Relaxed structures from a DFT study of these cases:
- an O vacancy with added H near the interface of Al2O3 on Ga-terminated GaAs(001)
- an O vacancy near the interface of Al2O3 on Ga-terminated GaAs(001)

They can include metastable forms and reference structures, such as a clean host or a free molecule. Learned potentials proposed many of the starting structures, and made any amorphous part.

A periodic cell (Al56As48Ga56H3O95, net moment 1 μB), relaxed in r2SCAN:
258
Lattice="11.3358 0 0 0 11.3358 0 -0.0466 0.1965 31.2178" pbc="T T T"
Ga 8.683 8.722 0.17
Ga 2.6 8.831 0.222
Ga 8.196 2.78 0.296
Ga 0.147 11.289 0.29
Ga 5.723 5.487 0.365
Ga 5.301 0.506 0.492
Ga 2.974 3.054 0.874
As 9.845 4.336 1.389
As 7.045 7.292 1.442
As 1.289 7.177 1.476
As 4.11 10.1 1.68
As 9.925 10.096 1.73
As 1.376 1.492 1.778
As 6.988 1.488 1.888
As 4.408 4.464 2.086
Ga 8.458 5.787 2.908
Ga 11.239 3.005 3.007
Ga 5.615 8.645 2.991
Ga 11.321 8.57 3.05
Ga 2.706 5.895 3.086
Ga 2.777 0.12 3.216
Ga 8.477 0.07 3.2
Ga 5.752 2.968 3.4
As 9.859 7.168 4.432
As 9.869 1.595 4.508
As 1.335 4.391 4.465
As 4.182 7.286 4.48
As 1.344 10.008 4.538
As 7.012 9.99 4.519
As 4.205 1.531 4.617
As 7.172 4.478 4.592
Ga 11.271 0.129 5.92
Ga 2.744 2.98 5.945
Ga 5.598 5.837 5.91
Ga 11.264 5.787 5.912
Ga 8.449 8.568 5.907
Ga 5.628 0.095 5.986
Ga 8.501 2.985 5.993
Ga 2.785 8.648 5.966
As 4.19 4.4 7.331
As 1.35 7.209 7.343
As 9.854 10.027 7.319
As 1.346 1.536 7.354
As 7.044 1.553 7.363
As 9.896 4.389 7.396
As 7.016 7.21 7.361
As 4.196 10.04 7.393
Ga 2.762 0.12 8.79
Ga 8.455 0.106 8.759
Ga 11.273 2.937 8.795
Ga 5.59 2.964 8.767
Ga 2.77 5.8 8.766
Ga 8.424 5.777 8.782
Ga 5.61 8.622 8.8
Ga 11.27 8.629 8.774
As 4.187 1.536 10.195
As 9.854 1.507 10.204
As 1.353 4.372 10.171
As 7.008 4.366 10.208
As 4.175 7.216 10.203
As 9.835 7.212 10.188
As 1.355 10.035 10.22
As 7.04 10.051 10.191
Ga 5.62 0.116 11.61
Ga 11.27 0.109 11.646
Ga 2.735 2.942 11.584
Ga 8.382 2.88 11.613
Ga 5.589 5.804 11.614
Ga 11.26 5.78 11.575
Ga 8.422 8.62 11.623
Ga 2.757 8.604 11.666
As 9.842 4.328 12.955
As 4.132 4.371 12.97
As 4.235 10.046 13.047
As 1.35 1.55 13.056
As 6.976 1.5 13.111
As 1.312 7.151 13.052
As 6.967 7.256 13.058
As 9.863 9.994 13.058
Ga 8.423 5.753 14.303
Ga 2.843 0.155 14.431
Ga 5.446 2.954 14.422
Ga 11.239 2.99 14.446
Ga 2.728 5.705 14.445
Ga 11.276 8.587 14.499
Ga 8.4 11.331 14.479
Ga 5.549 8.635 14.59
As 6.895 4.461 15.677
As 9.829 1.496 15.812
As 9.816 7.036 15.845
As 1.55 9.962 15.789
As 4.003 7.191 15.892
As 4.082 1.626 15.994
As 1.342 4.304 15.963
As 7.097 9.957 16.087
Ga 8.165 2.88 16.907
Ga 0.167 0.168 16.977
Ga 5.771 0.356 17.188
Ga 5.573 5.889 17.168
Ga 0.139 5.943 17.326
Ga 8.206 8.03 17.374
Ga 2.328 2.659 17.579
Ga 2.658 8.477 17.636
O 6.923 1.763 17.918
O 0.919 7.632 17.916
O 6.641 7.221 18.039
O 1.214 1.216 18.216
H 4.946 5.05 18.385
O 11.12 10.386 18.435
O 8.667 3.671 18.489
O 4.773 11.099 18.671
O 4.236 8.212 18.824
Al 11.145 8.684 18.815
O 11.268 5.039 18.945
O 9.474 7.992 18.868
O 2.806 3.775 19.019
O 2.256 9.963 19.215
Al 7.53 2.394 19.511
Al 1.074 11.279 19.555
Al 10.047 3.811 19.669
Al 5.912 7.639 19.689
Al 3.907 9.682 19.804
Al 5.24 0.66 20.061
Al 4.309 3.81 20.111
O 6.353 3.762 20.124
Al 1.401 4.715 20.139
O 6.936 0.699 20.324
O 9.134 2.251 20.303
O 1.873 6.582 20.299
O 0.337 3.132 20.388
O 7.477 6.847 20.382
O 6.096 9.281 20.504
Al 8.978 7.672 20.578
O -0.015 8.571 20.61
O 4.371 2.094 20.67
Al 7.332 5.144 20.795
O 5.106 6.339 20.841
O 10.912 11.254 20.781
O 9.122 4.825 20.884
O 1.857 0.863 21.039
Al 3.418 6.827 21.071
O 3.123 4.624 21.244
O 8.758 9.326 21.168
Al 7.364 10.474 21.231
O 4.302 10.95 21.185
O 3.665 8.565 21.275
Al 9.771 1.107 21.366
Al 0.573 7.048 21.452
Al 10.429 9.787 21.613
Al 0.929 2.206 21.718
O 0.399 5.244 21.724
Al 3.412 1.073 21.799
O 9.949 7.074 22.047
O 8.595 0.225 22.233
Al 4.978 9.339 22.261
Al 10.054 5.201 22.408
O 6.922 5.186 22.53
O 10.806 1.781 22.656
Al 5.399 6.211 22.843
O 2.141 2.812 22.87
O 6.044 7.932 22.947
O 6.468 10.377 22.863
Al 2.925 4.585 23.048
O 3.45 6.564 22.952
O 1.029 7.679 23.067
O 6.704 2.09 23.252
O 9.103 3.79 23.327
O 10.757 9.699 23.348
O 3.985 0.8 23.44
Al 7.33 3.749 23.482
O 4.661 4.448 23.453
O 3.749 9.396 23.697
Al 7.693 0.342 23.756
Al 10.644 7.584 23.849
Al 2.613 7.928 23.873
Al 9.909 2.405 24.041
O 10.64 5.794 24.047
Al 7.131 8.889 24.032
Al 5.356 1.541 24.224
O 1.523 0.695 24.334
Al 0.384 10.687 24.482
Al 3.068 10.882 24.498
O 8.26 10.18 24.557
Al 1.595 2.635 24.65
O 2.083 4.477 24.677
O 8.772 7.793 24.658
H 6.581 6.028 24.804
O 5.655 6.343 24.845
O 8.786 1.373 24.855
O 11.197 3.062 25.008
O 1.737 9.662 25.029
O 6.868 4.21 25.127
O 6.443 0.493 25.214
Al 5.056 4.376 25.18
O 4.666 2.626 25.398
Al 10.904 4.788 25.418
Al 9.483 9.374 25.5
O 2.332 7.177 25.572
O 10.992 8.133 25.605
O 6.121 8.989 25.588
O 10.608 10.77 25.834
O 4.006 11.405 25.947
O 9.393 5.117 26.33
Al 2.31 5.465 26.3
Al 5.914 7.404 26.326
Al 1.308 8.455 26.275
Al 7.814 1.129 26.428
O 2.078 2.34 26.408
O 4.013 4.982 26.407
Al 5.659 10.538 26.373
Al 8.998 7.087 26.494
Al 3.744 1.745 26.582
Al 7.63 4.537 26.752
O 0.581 5.201 26.793
O 7.349 6.5 26.775
O 7.936 2.759 27.033
O 8.862 8.896 27.088
O 4.682 7.271 27.54
Al 10.551 11.09 27.561
O 6.691 11.495 27.614
O 9.084 0.677 27.817
Al 0.867 2.305 27.77
O 6.082 4.503 27.791
O 2.107 9.05 27.759
O 4.847 9.85 27.851
O 0.716 0.562 28.01
O 10.669 3.146 28.018
O 9.933 6.909 28.013
Al 10.394 5.167 28.099
Al 4.534 5.536 28.104
O 4.392 1.717 28.195
O 2.739 5.508 28.333
Al 9.01 2.647 28.445
Al 3.757 8.548 28.371
O 11.025 9.689 28.49
O 8.581 4.51 28.728
Al 9.657 8.554 28.767
Al 4.863 11.34 28.766
Al 1.446 10.376 28.913
O 1.896 2.888 29.083
Al 7.71 11.463 29.233
Al 6.885 4.803 29.32
O 3.052 11.331 29.273
Al 3.17 1.758 29.519
Al 1.761 4.697 29.535
O 0.092 5.329 29.592
O 5.433 5.83 29.733
O 8.441 9.849 29.7
O 8.278 1.865 29.891
O 3.508 8.422 30.044
O 6.034 11.461 30.083
H 10.773 0.935 30.337
O 9.807 7.751 30.469
O 1.204 10.168 30.689
O 4.016 2.028 31.015
O 6.932 4.278 30.975
O 2.311 4.632 31.125
Ga 10.879 6.298 31.142

A periodic cell (Al56As48Ga56H3O95, net moment 1 μB), relaxed in r2SCAN:
258
Lattice="11.3358 0 0 0 11.3358 0 -0.0466 0.1965 31.2178" pbc="T T T"
O 1.828 4.136 0.225
Ga 8.663 8.706 0.169
Ga 2.571 8.825 0.248
Ga 8.177 2.746 0.263
Ga 5.801 5.469 0.326
Ga 0.128 11.26 0.322
Ga 5.282 0.481 0.521
Ga 2.888 2.919 1.004
As 9.819 4.295 1.377
As 1.268 7.15 1.471
As 7.06 7.258 1.458
As 4.105 10.061 1.704
As 9.899 10.062 1.74
As 1.345 1.346 1.902
As 6.988 1.466 1.881
As 4.393 4.444 1.985
Ga 8.461 5.74 2.915
Ga 11.223 2.963 2.998
Ga 2.704 5.853 3.047
Ga 5.61 8.6 2.997
Ga 11.308 8.537 3.051
Ga 8.463 0.043 3.208
Ga 2.789 0.02 3.295
Ga 5.726 2.963 3.352
As 1.337 4.351 4.439
As 9.858 7.126 4.43
As 9.858 1.561 4.512
As 4.174 7.231 4.467
As 7.006 9.952 4.516
As 4.216 1.506 4.606
As 7.153 4.438 4.578
As 1.332 9.928 4.579
Ga 11.269 0.096 5.918
Ga 2.748 2.949 5.927
Ga 11.276 5.749 5.897
Ga 5.6 5.804 5.901
Ga 8.453 8.534 5.899
Ga 5.635 0.07 5.979
Ga 8.489 2.951 5.985
Ga 2.792 8.578 5.978
As 1.355 1.503 7.336
As 4.197 4.364 7.313
As 1.357 7.154 7.346
As 7.022 7.175 7.348
As 9.858 9.991 7.308
As 7.05 1.517 7.357
As 9.898 4.354 7.373
As 4.203 10.002 7.374
Ga 8.471 0.077 8.745
Ga 2.773 0.084 8.769
Ga 5.601 2.936 8.752
Ga 11.284 2.91 8.773
Ga 8.437 5.747 8.766
Ga 2.79 5.758 8.757
Ga 5.626 8.595 8.784
Ga 11.287 8.601 8.757
As 1.374 4.332 10.149
As 4.202 1.496 10.166
As 9.873 1.478 10.18
As 7.024 4.333 10.189
As 4.19 7.188 10.181
As 9.855 7.181 10.161
As 1.366 10.008 10.204
As 7.059 10.021 10.171
Ga 11.294 5.76 11.543
Ga 5.647 0.094 11.585
Ga 11.291 0.094 11.631
Ga 2.751 2.894 11.555
Ga 8.415 2.858 11.593
Ga 5.609 5.781 11.589
Ga 2.789 8.59 11.644
Ga 8.457 8.599 11.595
As 4.155 4.321 12.92
As 9.895 4.301 12.916
As 1.371 1.525 13.049
As 1.338 7.137 13.02
As 7.005 7.234 13.014
As 4.26 10.036 13.022
As 9.883 9.984 13.039
As 7.007 1.473 13.08
Ga 8.483 5.738 14.238
Ga 2.893 0.16 14.422
Ga 5.477 2.925 14.389
Ga 11.277 2.983 14.444
Ga 2.731 5.637 14.376
Ga -0.012 8.595 14.467
Ga 5.622 8.648 14.534
Ga 8.422 11.322 14.472
As 6.984 4.417 15.585
As 4.118 7.089 15.723
As 9.864 1.48 15.796
As 9.832 7.065 15.774
As 1.602 9.954 15.781
As 4.092 1.653 15.985
As 1.366 4.31 15.973
As 7.104 9.967 16.085
Ga 8.162 2.826 16.895
Ga 0.197 0.16 16.975
Ga 5.67 5.827 17.068
Ga 5.729 0.349 17.199
Ga 0.112 5.982 17.255
Ga 8.285 8.062 17.356
Ga 2.778 8.294 17.367
Ga 2.337 2.687 17.661
O 6.904 1.743 17.904
O 6.667 7.247 17.915
O 1.01 7.607 17.881
H 4.965 4.887 18.118
O 1.196 1.241 18.224
O 11.061 10.423 18.417
O 8.572 3.675 18.465
O 4.192 8.359 18.645
O 4.667 11.114 18.645
O 9.58 7.999 18.814
Al 11.297 8.73 18.803
O 11.136 5.081 18.867
O 2.722 3.82 19.184
O 2.045 9.97 19.414
Al 7.444 2.418 19.513
Al 5.913 7.729 19.53
Al 0.993 11.357 19.593
Al 9.878 3.886 19.68
Al 3.705 9.635 19.794
Al 1.205 4.734 20.004
Al 5.179 0.572 20.07
Al 4.353 3.768 20.145
O 6.267 3.761 20.109
O 6.876 0.691 20.317
O 9.034 2.306 20.334
O 0.219 3.162 20.334
O 5.186 6.258 20.343
O 1.962 6.435 20.331
O 7.471 6.994 20.321
Al 9.015 7.705 20.52
O 6.091 9.308 20.49
O -0.006 8.527 20.605
O 4.341 2.037 20.662
Al 7.019 5.338 20.752
O 10.863 11.289 20.787
O 8.932 4.925 20.862
O 1.796 0.946 21.042
Al 3.585 6.593 21.041
O 8.782 9.378 21.087
O 3.745 8.391 21.193
Al 7.365 10.48 21.211
O 4.196 10.886 21.194
Al 9.718 1.149 21.357
O 3.532 4.672 21.429
Al 0.653 7.036 21.416
O 0.254 5.281 21.6
Al 10.439 9.782 21.576
Al 0.88 2.299 21.684
Al 3.362 1.066 21.798
O 9.871 7.144 22.081
O 8.549 0.261 22.23
Al 4.994 9.285 22.184
Al 9.926 5.281 22.354
O 6.71 5.245 22.534
O 10.757 1.866 22.627
O 2.139 2.846 22.835
O 6.464 10.339 22.851
O 3.56 6.559 23.007
O 1.06 7.661 23.028
O 5.995 7.899 23.042
Al 3.072 4.51 23.125
O 6.644 2.168 23.288
O 9.007 3.869 23.312
Al 5.364 6.213 23.305
O 10.76 9.688 23.317
O 3.968 0.871 23.456
Al 7.228 3.835 23.487
O 3.721 9.429 23.604
Al 7.658 0.345 23.75
Al 10.635 7.604 23.796
Al 2.641 7.957 23.79
O 4.673 4.464 23.878
Al 9.831 2.478 24.001
O 10.637 5.812 23.999
Al 7.106 8.896 24.069
O 1.494 0.712 24.276
Al 5.331 1.608 24.28
Al 0.37 10.697 24.446
Al 3.067 10.897 24.459
Al 1.531 2.602 24.608
O 2.008 4.483 24.595
O 8.251 10.194 24.557
O 8.747 7.805 24.695
O 8.762 1.392 24.826
O 11.152 3.085 24.974
O 1.737 9.697 25.001
H 6.539 5.896 25.112
O 5.67 6.389 25.126
O 6.422 0.495 25.199
O 6.931 4.325 25.184
Al 10.925 4.818 25.37
O 2.346 7.222 25.49
Al 9.476 9.387 25.489
O 4.755 2.587 25.611
Al 5.117 4.334 25.634
O 10.997 8.138 25.571
O 6.138 9.02 25.657
O 10.614 10.773 25.813
O 3.972 11.383 25.94
Al 2.252 5.506 26.034
Al 1.312 8.482 26.231
O 9.457 5.165 26.325
Al 7.818 1.133 26.404
O 2.046 2.327 26.37
Al 5.649 10.577 26.394
Al 9.059 7.123 26.504
Al 6.003 7.49 26.521
Al 3.687 1.687 26.633
O 3.791 4.962 26.615
Al 7.744 4.571 26.79
O 0.642 5.248 26.75
O 7.431 6.55 26.932
O 7.936 2.767 27.009
O 8.897 8.927 27.1
Al 10.559 11.098 27.539
O 4.646 7.29 27.591
O 6.726 11.497 27.6
O 6.007 4.534 27.668
O 2.081 9.045 27.746
O 9.114 0.712 27.785
Al 0.87 2.32 27.77
O 4.83 9.866 27.866
O 0.719 0.573 28.004
O 10.679 3.184 27.989
O 10.022 6.942 28.002
Al 10.473 5.201 28.069
O 4.339 1.661 28.246
Al 4.457 5.597 28.249
Al 9.03 2.621 28.407
Al 3.721 8.57 28.39
O 11.017 9.718 28.507
O 8.548 4.513 28.643
Al 9.671 8.565 28.78
Al 4.789 11.303 28.843
Al 1.409 10.362 28.937
O 2.911 5.503 28.977
O 1.877 2.871 29.107
Al 6.875 4.789 29.237
Al 7.689 11.458 29.226
O 2.998 11.301 29.328
Al 3.12 1.732 29.568
O 0.075 5.323 29.601
O 5.597 5.935 29.699
O 8.43 9.852 29.703
Al 1.71 4.613 29.777
O 8.284 1.851 29.859
O 3.519 8.509 30.066
O 6.016 11.449 30.095
H 10.792 0.955 30.381
O 9.784 7.74 30.466
O 1.159 10.131 30.711
O 6.895 4.194 30.879
O 3.965 1.988 31.062
Ga 10.848 6.273 31.151

A periodic cell (Al56As48Ga56H3O95, charge -1), relaxed in r2SCAN:
258
Lattice="11.3358 0 0 0 11.3358 0 -0.0466 0.1965 31.2178" pbc="T T T"
O 1.753 4.074 0.247
Ga 8.711 8.684 0.183
Ga 8.196 2.744 0.291
Ga 2.592 8.824 0.251
Ga 0.199 11.295 0.329
Ga 6.073 5.749 0.432
Ga 5.297 0.474 0.481
Ga 2.96 2.957 0.967
As 9.892 4.303 1.399
As 1.301 7.159 1.504
As 7.226 7.405 1.741
As 4.15 10.056 1.717
As 9.956 10.091 1.741
As 1.429 1.379 1.92
As 6.989 1.456 1.893
As 4.47 4.544 1.876
Ga 11.301 2.998 2.993
Ga 8.588 5.753 2.991
Ga 2.778 5.853 3.029
Ga 0.007 8.564 3.059
Ga 5.658 8.688 3.111
Ga 8.504 0.065 3.202
Ga 2.844 0.036 3.301
Ga 5.733 3.03 3.286
As 9.904 1.592 4.507
As 1.398 4.381 4.465
As 9.939 7.159 4.506
As 4.206 7.25 4.495
As 4.262 1.552 4.607
As 7.184 4.446 4.577
As 1.376 9.951 4.593
As 7.061 10.03 4.603
Ga 11.304 0.123 5.91
Ga 2.789 2.968 5.939
Ga 0.015 5.776 5.933
Ga 5.644 5.821 5.9
Ga 8.494 8.559 5.936
Ga 5.673 0.144 6.011
Ga 8.524 2.971 5.975
Ga 2.826 8.601 5.992
As 4.237 4.387 7.332
As 9.901 10.026 7.333
As 1.381 1.523 7.357
As 7.093 1.566 7.395
As 9.93 4.375 7.382
As 1.405 7.186 7.389
As 7.049 7.19 7.374
As 4.233 10.041 7.387
Ga 2.797 0.106 8.785
Ga 8.499 0.102 8.759
Ga 11.303 2.928 8.782
Ga 5.632 2.969 8.774
Ga 2.834 5.781 8.775
Ga 8.468 5.761 8.778
Ga 5.643 8.619 8.79
Ga 11.313 8.625 8.776
As 1.4 4.353 10.149
As 4.224 1.525 10.18
As 9.889 1.501 10.21
As 7.047 4.359 10.22
As 4.214 7.215 10.211
As 9.869 7.207 10.174
As 1.389 10.026 10.23
As 7.078 10.041 10.172
Ga -0.018 5.78 11.532
Ga 5.657 0.102 11.581
Ga 2.773 2.928 11.563
Ga 8.428 2.877 11.621
Ga 5.634 5.809 11.617
Ga 8.457 8.618 11.603
Ga 11.307 0.109 11.651
Ga 2.797 8.605 11.673
As 9.914 4.331 12.907
As 4.165 4.359 12.94
As 1.395 1.55 13.043
As 1.34 7.138 13.036
As 7.005 7.271 13.04
As 4.276 10.05 13.031
As 9.889 9.989 13.046
As 7.008 1.47 13.09
Ga 8.499 5.768 14.227
Ga 2.894 0.169 14.417
Ga 5.497 2.954 14.385
Ga 11.285 2.996 14.423
Ga 2.783 5.707 14.427
Ga 11.31 8.589 14.484
Ga 8.435 11.321 14.487
Ga 5.553 8.617 14.586
As 6.997 4.452 15.553
As 9.873 1.501 15.778
As 9.833 7.05 15.811
As 1.581 9.975 15.753
As 1.361 4.322 15.937
As 3.998 7.2 15.872
As 4.123 1.648 15.966
As 7.086 9.96 16.08
Ga 0.212 0.187 16.946
Ga 8.216 2.895 16.863
Ga 5.611 5.823 17.013
Ga 5.802 0.397 17.213
Ga 0.156 5.977 17.307
Ga 8.198 8.02 17.333
Ga 2.372 2.708 17.567
Ga 2.625 8.595 17.663
O 6.99 1.775 17.851
O 6.649 7.162 17.926
O 0.886 7.685 17.881
H 5.02 4.756 17.997
O 1.275 1.23 18.157
O 8.686 3.698 18.428
O 11.148 10.4 18.398
O 4.296 8.402 18.608
O 4.762 11.251 18.675
Al 11.086 8.696 18.803
O 2.818 3.873 18.946
O 11.232 5.076 18.901
O 9.408 7.997 18.85
O 2.3 9.979 19.182
Al 7.516 2.423 19.472
Al 5.793 7.624 19.515
Al 1.093 11.283 19.529
Al 10.005 3.865 19.654
Al 4.009 9.761 19.76
O 6.355 3.771 20.032
Al 5.178 0.796 20.11
Al 4.343 4.035 20.055
Al 1.35 4.743 20.112
O 4.868 6.059 20.189
O 6.894 0.758 20.295
O 9.103 2.297 20.282
O 0.313 3.154 20.316
O 1.818 6.604 20.257
O 7.309 6.9 20.37
O 6.052 9.316 20.388
Al 8.846 7.682 20.571
O 11.289 8.599 20.58
O 4.317 2.234 20.688
O 10.855 11.279 20.743
O 9.02 4.904 20.826
Al 7.213 5.183 20.763
O 1.828 0.86 20.964
Al 3.41 6.723 20.982
O 3.809 8.461 21.117
O 8.706 9.362 21.099
O 3.004 4.628 21.209
Al 7.297 10.497 21.195
O 4.25 11.017 21.169
Al 9.692 1.115 21.338
Al 0.516 7.06 21.409
Al 0.856 2.175 21.633
O 0.273 5.27 21.645
Al 10.374 9.802 21.583
Al 3.34 1.192 21.827
O 9.855 7.115 22.028
O 8.532 0.234 22.227
Al 4.976 9.283 22.237
Al 9.952 5.233 22.381
O 6.716 5.181 22.467
O 10.732 1.83 22.598
O 2.144 2.687 22.766
O 3.472 6.549 22.823
O 6.423 10.33 22.822
Al 2.908 4.454 22.963
O 0.992 7.658 23.02
O 6.016 7.868 22.957
O 6.628 2.067 23.218
Al 5.33 6.181 23.215
O 8.982 3.811 23.253
O 10.72 9.69 23.308
Al 7.189 3.757 23.448
O 3.949 0.821 23.454
O 4.559 4.361 23.531
O 3.666 9.381 23.58
Al 7.613 0.316 23.765
Al 10.592 7.589 23.846
Al 2.607 7.883 23.77
Al 9.787 2.422 23.982
O 10.546 5.788 24.032
Al 7.099 8.804 24.089
O 1.432 0.671 24.247
Al 5.302 1.601 24.263
O 1.927 4.418 24.456
Al 0.328 10.648 24.482
Al 3.034 10.874 24.455
Al 1.471 2.552 24.587
O 8.198 10.148 24.56
O 8.731 7.775 24.686
O 8.702 1.387 24.851
O 11.085 3.064 24.947
O 5.114 6.358 24.929
O 1.722 9.694 25.04
O 6.775 4.166 25.07
O 6.381 0.483 25.215
Al 4.906 4.494 25.327
Al 10.688 4.759 25.425
O 2.259 7.163 25.436
O 4.626 2.65 25.475
Al 9.424 9.348 25.534
O 10.985 8.17 25.565
O 6.05 8.895 25.603
O 10.548 10.762 25.83
Al 2.087 5.436 25.909
O 3.952 11.363 25.931
Al 1.3 8.451 26.237
O 1.979 2.261 26.337
Al 5.737 7.236 26.3
O 9.259 5.099 26.397
Al 5.618 10.471 26.361
Al 7.744 1.178 26.455
Al 8.885 7.031 26.548
Al 3.667 1.715 26.57
O 3.498 4.735 26.59
H 5.585 5.121 26.625
Al 7.292 4.56 26.748
O 0.512 5.231 26.69
O 7.249 6.484 26.801
O 7.846 2.813 27.115
O 8.825 8.863 27.117
O 4.563 7.092 27.619
Al 10.513 11.079 27.563
O 6.636 11.46 27.618
O 9.032 0.663 27.804
Al 0.859 2.266 27.772
O 2.085 8.96 27.763
O 4.811 9.77 27.846
O 0.695 0.522 28.019
O 10.677 3.119 27.961
Al 4.542 5.27 28.024
O 9.912 6.889 28.024
Al 10.429 5.157 28.142
O 4.35 1.657 28.173
O 6.185 4.466 28.361
Al 3.752 8.446 28.409
Al 8.999 2.713 28.481
O 10.998 9.674 28.495
Al 4.851 11.282 28.738
Al 9.64 8.525 28.78
Al 1.433 10.327 28.91
O 8.864 4.494 29.01
O 1.88 2.817 29.098
Al 7.703 11.447 29.228
O 3.382 5.138 29.285
O 3.04 11.276 29.28
Al 3.172 1.711 29.515
O 0.281 5.409 29.528
Al 7.262 5.095 29.552
O 8.449 9.837 29.74
Al 1.862 4.559 29.79
O 8.304 1.829 29.911
O 6.575 6.613 30.043
O 3.486 8.415 30.084
O 6.012 11.434 30.077
H 10.84 1.005 30.419
O 9.854 7.727 30.497
O 1.194 10.145 30.707
O 3.969 1.96 31.046
O 6.991 4.312 31.12
Ga 10.956 6.25 31.113
